{"compound": "a shorted capacitor of polar (Pca21) Hf0.5Zr0.5O2 (001) between Cu(001) electrodes", "system": "8 cation planes thick, ordered alloy, fcc Cu strained to fit the film, abrupt single-domain model, polarization counted from cubic fluorite, at the interface that the polarization points away from", "method": "r²SCAN+rVV10", "remark": "not checked against measurements", "areal density of contacts from the film's Hf to the electrode's Cu [per nm²]": 7.6, "shortest length of contacts from the film's Hf to the electrode's Cu [Å]": 3.05, "mean length of contacts from the film's Hf to the electrode's Cu [Å]": 3.06}